DFT results

gaseous BCl2(OMe), name: dichloro(methoxy)borane | B2GP-PLYP-D3(BJ)//ωB97X-D3(BJ) (remark: not checked against measurements; the ion is at best metastable) | adiabatic electron affinity (AEA) -0.35 eV | VDE of the anion 1.55 eV